First-principles data

formula & space group & case & method & result \\
\hline
tetragonal lanthanum dicarbide & - & +1.6% uniaxial strain along [001], other dimensions held & MACE-MPA-0 (machine-learned potential) & E$_{strain}$ 4.608 meV atom⁻¹; applied uniaxial stress (σ > 0 for tension) 5.232 GPa \\
ordered WS$_{0.25}$Se$_{1.75}$ & P3m1, No. 156 & +2% biaxial strain in the (0001) plane & GFN1-xTB (tight binding) & E$_{strain}$ 9.319 meV atom⁻¹; average in-plane stress (tensile positive) 3.862 GPa \\
hexagonal BTO & - & +2% uniaxial strain along [1-100] & rigid-ion Morse (force field) & E$_{strain}$ 3.124 meV atom⁻¹; applied uniaxial stress (σ > 0 for tension) 3.675 GPa \\
Ge2SiP3 & - & sheet, +4.5% biaxial strain in its plane & MACE-MPA-0+D3(BJ) (machine-learned potential) & E$_{strain}$ 37.73 meV atom⁻¹; average in-plane stress (tensile positive) 3.839 N/m \\